Within r2SCAN on r2SCAN+rVV10 geometries, a surface Zn atom (bonded to 4 O; 2.6 Å below the adsorbate-free surface's top heavy atom) beside the adsorbed product of the step O-H* + O-HfCl3* → (O)2HfCl2* + HCl (earlier: HfCl4 binds at O-H and loses Cl as HCl) on OH-terminated amorphous InGaZnO4 (6.9 OH nm⁻²) (surface coverage 0.86 nm⁻²) (remark: one small patch, and a learned potential made the glass; the surface is metastable, as it has a lower form; the product may have lower forms) is found to have an initial-state Bader charge of Zn (no core hole) of 1.30 e and a Bader charge of Zn with the core hole (hole charge included) of 1.89 e.